First-principles data

HSE06 on r2SCAN geometries predicts that an O atom (bonded to 3 In and 1 Zn at 2.02 to 2.25 Å) in amorphous phase of In-Ga-Zn-O with 10:1:1 cation stoichiometry (defect-free, quenched sample 5) (remark: such values missed their lab check; a learned potential made the glass; the sign means little, as η is near 1) has a ¹⁷O C_Q of 2.20 MHz.
LAK on r2SCAN geometries predicts that an O atom (bonded to 3 Ga; 3.16 Å from the defect) at an O vacancy holding two H (charge +2; as one H on metal and a hydroxyl; the missing O was bonded to 1 In, 1 Ga and 1 Zn; nearest metals Ga at 2.0 Å, In at 2.2 Å, Zn at 2.2 Å, Ga at 3.2 Å and Ga at 3.8 Å) in amorphous In-Ga-Zn oxide (In:Ga:Zn = 1:4:1) (remark: such values missed their lab check; a learned potential made the glass) has a ¹⁷O C_Q of 5.75 MHz.
LAK on r2SCAN geometries gives an O atom (bonded to 3 In and 1 Zn; to 3 In without the defect; 3.24 Å from the defect) at an O vacancy (charge 0; the missing O was bonded to 1 In and 2 Ga; nearest metals Ga at 1.6 Å, Ga at 1.6 Å, In at 2.9 Å, Ga at 3.1 Å and Zn at 3.1 Å) in amorphous phase of In-Ga-Zn-O with 1:2:1 cation stoichiometry (remark: such values missed their lab check; a learned potential made the glass; the sign means little, as η is near 1) a ¹⁷O C_Q of -2.91 MHz.
r2SCAN meta-GGA gives an O atom (bonded to 3 Ga at 1.87 to 1.89 Å) in indium gallium oxide (amorphous, 1 In per 5 Ga) (defect-free, quenched sample 3) (remark: such values missed their lab check; a learned potential made the glass) a ¹⁷O C_Q of 6.13 MHz and an electric-field-gradient (EFG) asymmetry η of 0.27.
HSE06 on r2SCAN geometries gives an O atom (bonded to 1 In and 3 Zn; 3.66 Å from the defect) at an O vacancy holding one H (charge -1; as H on metal; the missing O was bonded to 3 Zn; nearest metals Zn at 1.7 Å, Zn at 1.7 Å, Zn at 2.8 Å, Zn at 3.1 Å and In at 3.1 Å) in amorphous In-Zn oxide (In:Zn = 1:2) (remark: such values missed their lab check; a learned potential made the glass; it may ionize in a larger cell; metals trap two of the electrons, and in HSE06 such forms are almost never as stable as charge +1; includes a lasting rearrangement of the glass) a ¹⁷O C_Q of 2.68 MHz.
LAK on r2SCAN geometries gives an O atom (bonded to 1 In and 3 Zn; 2.24 Å from the defect) at an O vacancy holding one H (charge -1; as H on metal; the missing O was bonded to 3 In and 1 Zn; nearest metals In at 2.0 Å, Zn at 2.4 Å, In at 2.4 Å, In at 2.5 Å and Zn at 2.9 Å) in amorphous In-Ga-Zn oxide (In:Ga:Zn = 2:1:3) (remark: such values missed their lab check; a learned potential made the glass; metals trap two of the electrons, and in HSE06 such forms are almost never as stable as charge +1; includes a lasting rearrangement of the glass) a ¹⁷O C_Q of 2.64 MHz.
HSE06 on r2SCAN geometries predicts that an O atom (bonded to 2 In and 1 Ga at 1.85 to 2.14 Å) in amorphous In-Ga oxide (In:Ga = 3:1) (defect-free, quenched sample 5) (remark: such values missed their lab check; a learned potential made the glass) has a ¹⁷O C_Q of 5.73 MHz.
LAK on r2SCAN geometries gives an O atom (bonded to 1 Ga and 2 Zn; 2.80 Å from the defect) at interstitial H (charge -1; as H on metal; nearest metals Zn at 1.7 Å, Zn at 1.8 Å, Zn at 1.9 Å, Zn at 2.4 Å and Ga at 3.1 Å) in amorphous phase of In-Ga-Zn-O with 1:3:6 cation stoichiometry (remark: such values missed their lab check; a learned potential made the glass; usually not the lowest form at this charge; includes a lasting rearrangement of the glass) a ¹⁷O C_Q of 4.72 MHz.
LAK on r2SCAN geometries gives an O atom (bonded to 2 Ga and 1 Zn; 2.76 Å from the defect) at an O vacancy holding one H (charge -1; as H on metal; the missing O was bonded to 1 Ga and 3 Zn; nearest metals Zn at 1.7 Å, Ga at 1.7 Å, Zn at 1.8 Å, Zn at 2.1 Å and Zn at 3.7 Å) in gallium zinc oxide (amorphous, 1 Ga per 1 Zn) (remark: such values missed their lab check; a learned potential made the glass; it may ionize in a larger cell; metals trap two of the electrons) a ¹⁷O C_Q of 4.97 MHz.
r2SCAN meta-GGA gives an O atom (bonded to 2 In and 1 Ga; 3.78 Å from the defect) at interstitial H (charge -1; as a hydroxyl; nearest metals Ga at 2.4 Å, Ga at 2.5 Å, In at 2.6 Å, Ga at 2.7 Å and In at 2.9 Å) in amorphous phase of In-Ga-Zn-O with 2:3:1 cation stoichiometry (remark: such values missed their lab check; a learned potential made the glass; it may ionize in a larger cell; metals trap two of the electrons, and in HSE06 such forms are almost never as stable as charge +1) a ¹⁷O C_Q of 5.56 MHz and an electric-field-gradient (EFG) asymmetry η of 0.47.
r2SCAN meta-GGA gives an O atom (bonded to 3 In and 1 Zn; 3.38 Å from the defect) at an O vacancy with one H 2.6 Å away (charge -1; as H on metal; the missing O was bonded to 2 In and 2 Zn; the metals nearest to the vacant site are In at 1.6 Å, In at 1.9 Å, Zn at 2.6 Å, Zn at 2.7 Å and Zn at 2.9 Å) in amorphous phase of In-Ga-Zn-O with 5:1:6 cation stoichiometry (remark: such values missed their lab check; a learned potential made the glass; it may ionize in a larger cell; metals trap two of the electrons, and in HSE06 such forms are almost never as stable as charge +1) a ¹⁷O C_Q of -1.88 MHz and an electric-field-gradient (EFG) asymmetry η of 0.88.
LAK on r2SCAN geometries gives an O atom (bonded to 1 Ga and 3 Zn; 3.16 Å from the defect) at interstitial H (charge +1; as a hydroxyl; nearest metals Zn at 2.3 Å, Zn at 2.6 Å, In at 2.7 Å, Ga at 2.7 Å and Zn at 2.7 Å) in amorphous InGaZnO4 quenched at 270 K/ps (remark: such values missed their lab check; a learned potential made the glass) a ¹⁷O C_Q of -2.37 MHz.
r2SCAN meta-GGA predicts that an O atom (bonded to 1 Ga and 3 Zn; 2.97 Å from the defect) at interstitial H (charge -1; as a hydroxyl; nearest metals Zn at 2.5 Å, In at 2.6 Å, Zn at 2.9 Å, In at 2.9 Å and Zn at 3.4 Å) in amorphous In-Ga-Zn oxide (In:Ga:Zn = 1:1:4) (remark: such values missed their lab check; a learned potential made the glass; metals trap two of the electrons, and in HSE06 such forms are almost never as stable as charge +1; includes a lasting rearrangement of the glass) has a ¹⁷O C_Q of 2.89 MHz and an electric-field-gradient (EFG) asymmetry η of 0.87.
HSE06 on r2SCAN geometries predicts that an O atom (bonded to 2 In and 2 Zn; 3.09 Å from the defect) at an O vacancy holding one H (charge -1; as H on metal; the missing O was bonded to 1 In and 3 Zn; nearest metals In at 1.5 Å, Zn at 1.8 Å, Zn at 1.9 Å, Zn at 2.2 Å and In at 3.3 Å) in indium zinc oxide (amorphous, 1 In per 3 Zn) (remark: such values missed their lab check; a learned potential made the glass; it may ionize in a larger cell; metals trap two of the electrons, and in HSE06 such forms are almost never as stable as charge +1) has a ¹⁷O C_Q of 3.03 MHz.
HSE06 on r2SCAN geometries predicts that an O atom (bonded to 4 In; 3.10 Å from the defect) at an O vacancy holding one H (charge -1; as H on metal; the missing O was bonded to 4 In; nearest metals In at 1.9 Å, In at 1.9 Å, In at 2.2 Å, In at 2.7 Å and In at 3.9 Å) in amorphous phase of In-Ga-Zn-O with 4:1:1 cation stoichiometry (remark: such values missed their lab check; a learned potential made the glass; it may ionize in a larger cell; metals trap two of the electrons, and in HSE06 such forms are almost never as stable as charge +1) has a ¹⁷O C_Q of -3.58 MHz.
r2SCAN meta-GGA predicts that an O atom (bonded to 2 In and 2 Zn; 3.57 Å from the defect) at interstitial H (charge +1; as a hydroxyl; nearest metals Zn at 2.3 Å, Zn at 2.4 Å, Zn at 2.8 Å, Zn at 2.8 Å and Zn at 2.8 Å) in indium zinc oxide (amorphous, 1 In per 5 Zn) (remark: such values missed their lab check; a learned potential made the glass) has a ¹⁷O C_Q of 1.88 MHz and an electric-field-gradient (EFG) asymmetry η of 0.43.
r2SCAN meta-GGA gives an O atom (bonded to 3 In and 1 Ga; 3.97 Å from the defect) at interstitial H (charge -1; as a hydroxyl; nearest metals In at 2.6 Å, Zn at 2.6 Å, In at 2.7 Å, Ga at 2.8 Å and Ga at 3.0 Å) in amorphous phase of In-Ga-Zn-O with 3:2:1 cation stoichiometry (remark: such values missed their lab check; a learned potential made the glass; it may ionize in a larger cell; metals trap two of the electrons, and in HSE06 such forms are almost never as stable as charge +1) a ¹⁷O C_Q of 1.71 MHz and an electric-field-gradient (EFG) asymmetry η of 0.41.
LAK on r2SCAN geometries gives an O atom (bonded to 2 Ga and 2 Zn; to 1 Ga and 2 Zn without the defect; 3.29 Å from the defect) at an O vacancy holding one H (charge -1; as H on metal; the missing O was bonded to 3 Ga; nearest metals Ga at 1.2 Å, Ga at 1.8 Å, Ga at 2.8 Å, Ga at 2.9 Å and Zn at 3.5 Å) in gallium zinc oxide (amorphous, 2 Ga per 1 Zn) (remark: such values missed their lab check; a learned potential made the glass; metals trap two of the electrons; the sign means little, as η is near 1) a ¹⁷O C_Q of -1.77 MHz.
LAK on r2SCAN geometries gives an O atom (bonded to 1 In and 2 Ga; 2.87 Å from the defect) at an O vacancy holding one H (charge -1; as H on metal; the missing O was bonded to 2 In and 1 Ga; nearest metals Ga at 1.9 Å, In at 2.3 Å, In at 2.5 Å, In at 3.6 Å and Ga at 3.7 Å) in indium gallium oxide (amorphous, 1 In per 1 Ga) (remark: such values missed their lab check; a learned potential made the glass; it may ionize in a larger cell; metals trap two of the electrons, and in HSE06 such forms are almost never as stable as charge +1) a ¹⁷O C_Q of 5.62 MHz.
HSE06 on r2SCAN geometries predicts that an O atom (bonded to 3 Ga; 3.33 Å from the defect) at an O vacancy (charge +2; the missing O was bonded to 1 In and 2 Ga; nearest metals Ga at 2.0 Å, Ga at 2.1 Å, In at 2.2 Å, Ga at 3.3 Å and Ga at 3.5 Å) in indium gallium oxide (amorphous, 1 In per 2 Ga) (remark: such values missed their lab check; a learned potential made the glass) has a ¹⁷O C_Q of 6.20 MHz.
r2SCAN meta-GGA predicts that an O atom (bonded to 3 Ga at 1.78 to 2.00 Å) in amorphous Ga2O3 (defect-free, quenched sample 5) (remark: such values missed their lab check; a learned potential made the glass) has a ¹⁷O C_Q of 5.32 MHz and an electric-field-gradient (EFG) asymmetry η of 0.30.
HSE06 on r2SCAN geometries gives an O atom (bonded to 4 In; 3.56 Å from the defect) at an O vacancy (charge +2; the missing O was bonded to 4 In; nearest metals In at 2.3 Å, In at 2.3 Å, In at 2.5 Å, In at 2.7 Å and Ga at 3.8 Å) in indium gallium oxide (amorphous, 2 In per 1 Ga) (remark: such values missed their lab check; a learned potential made the glass) a ¹⁷O C_Q of 2.94 MHz.
LAK on r2SCAN geometries gives an O atom (bonded to 2 Ga and 1 Zn; 3.08 Å from the defect) at an O vacancy (charge 0; the missing O was bonded to 2 In and 2 Zn; nearest metals Zn at 1.4 Å, In at 1.8 Å, Zn at 2.3 Å, In at 3.1 Å and Zn at 3.2 Å) in amorphous In-Ga-Zn oxide (In:Ga:Zn = 1:3:2) (remark: such values missed their lab check; a learned potential made the glass) a ¹⁷O C_Q of 4.91 MHz.
LAK on r2SCAN geometries gives an O atom (bonded to 4 In; 2.93 Å from the defect) at an O vacancy with one H 3.8 Å away (charge -1; as H on metal; the missing O was bonded to 3 In; the metals nearest to the vacant site are In at 1.8 Å, In at 1.9 Å, In at 2.2 Å, In at 3.5 Å and In at 3.5 Å) in amorphous In2O3 (remark: such values missed their lab check; a learned potential made the glass; it may ionize in a larger cell; metals trap two of the electrons, and in HSE06 such forms are almost never as stable as charge +1) a ¹⁷O C_Q of -1.05 MHz.